Computed values

[LDA] Cd2LaRh [Cmcm], +3% uniaxial strain along [010]: density of states within about 0.2 eV of the Fermi level = 0.580 states/eV per atom
[PBEsol] Ti₃Ta₃C₄ [P3m1]: density of states within about 0.2 eV of the Fermi level = 0.619 states/eV per atom
[WC] Hg2MgSSe2 [P-3m1]: density of states within about 0.2 eV of the Fermi level = 0.411 states/eV per atom
[LDA] hafnium disulphide (HfS₂) [P6₃/mmc], on the lattice of TiS2: density of states within about 0.2 eV of the Fermi level = 0.154 states/eV per atom
[PBEsol] Ba2CoCuN [P4/mmm]: density of states within about 0.2 eV of the Fermi level = 0.461 states/eV per atom
[r2SCAN+SOC] ScCr₂Ge₂ [I4/mmm]: density of states within about 0.2 eV of the Fermi level = 0.410 states/eV per atom, largest spin moment on one atom = 2.923 μB, largest orbital moment on one atom, in size = 0.011 μB
[PBEsol] PdNiGe₂ [P2₁/m], at 6 GPa: density of states within about 0.2 eV of the Fermi level = 0.314 states/eV per atom
[PBEsol] MnPd [P4/mmm], +1% biaxial strain in the (001) plane (remark: not the ground state): density of states within about 0.2 eV of the Fermi level = 0.484 states/eV per atom, mean Fermi velocity = 5.564 10⁵ m/s, spin polarisation near the Fermi level = -42.78 %, largest spin moment on one atom = 3.951 μB, energy relative to the unstrained cell = 0.661 meV/atom, mean in-plane stress, positive in tension = 0.533 GPa; vs expt.: unstrained MnPd (CuAuI type, P4/mmm): ordered moment 4.4 μB (for Mn, 298 K, neutron diffraction)
[rev-vdW-DF2] CeRuAsO [P4/nmm]: density of states within about 0.2 eV of the Fermi level = 1.204 states/eV per atom, spin polarisation near the Fermi level = 66.88 %, largest spin moment on one atom = 0.591 μB
[MGGAC] Zn₄NiMnGa₂ [P4/mmm] (remark: not the ground state): density of states within about 0.2 eV of the Fermi level = 0.400 states/eV per atom, spin polarisation near the Fermi level = -30.11 %, largest spin moment on one atom = 3.947 μB
[PBEsol] TiAuAl [P6₃/mmc], +1.5% biaxial strain in the (10-10) plane: density of states within about 0.2 eV of the Fermi level = 0.943 states/eV per atom, energy relative to the unstrained cell = 5.465 meV/atom, mean in-plane stress, positive in tension = 3.435 GPa
[PBEsol] Sr₃Mg₄La [P4/mmm]: density of states within about 0.2 eV of the Fermi level = 0.937 states/eV per atom
[r2SCAN-L] Pt2Cu3Ga2 [R3m], -1.5% uniaxial strain along [0001]: density of states within about 0.2 eV of the Fermi level = 0.392 states/eV per atom
[HSE06] Ca₂Ni₄AgBi₃ [P4̄m2], on the lattice of Ca2Ni4AgSb3 (remark: doubtful): density of states within about 0.2 eV of the Fermi level = 0.390 states/eV per atom
[r2SCAN] infinite-layer nickelate GdNiO₂, at 12 GPa: density of states within about 0.2 eV of the Fermi level = 0.123 states/eV per atom, spin polarisation near the Fermi level = 66.30 %, largest spin moment on one atom = 6.769 μB
[vdW-DF-cx] YFeB [P4/nmm]: density of states within about 0.2 eV of the Fermi level = 1.024 states/eV per atom, spin polarisation near the Fermi level = -17.46 %, largest spin moment on one atom = 0.720 μB